First-principles data

α-cristobalite SiO2(101) with a single-silanol density of 4.9 nm⁻², band of the O-H stretch of weakly hydrogen-bonded OH bonded to Si (the higher in wavenumber of 2 such; 2 modes per cell) at the reacting site after the step O-MoOCl3* + H → O-MoOCl2* + HCl (earlier: MoOCl4 binds at O-H and loses Cl as HCl), simulation cell of 1.6 nm² by PBEsol (remark: the product may have lower forms) → average interatomic distance in the bonds that stretch 0.980 Å